Computed values

Formula	Case	Theory	Remark	Gibbs free energy of the reactant complex relative to the separated reactants at 25 °C [kJ/mol]	ΔG of TS1 for Si-O bond formation at 25 °C with respect to the separate reactants [kJ/mol]	ΔG of the first intermediate (adduct) vs. separated reactants at 25 °C [kJ/mol]	ΔG‡(TS2, H transfer) measured from the separated reactants at 25 °C [kJ/mol]	Free energy of intermediate 2 (an adduct) with respect to the isolated reactants at 25 °C [kJ/mol]	Free energy of the Si–O bond-forming transition state TS3 relative to the isolated reactants at 25 °C [kJ/mol]
wet-etch step in which aqueous NH2OH, reacting through its O, breaks the Si-O bond of SiF3-OSiH3 (cluster model for SiO2)	associative attack at 1 molar etchant, with 3 more water molecules included explicitly	PBE0-D3(BJ)/SMD//B3LYP-D4	this method missed its lab check	28.3	29.4	20.4	24.0	-15.9	5.6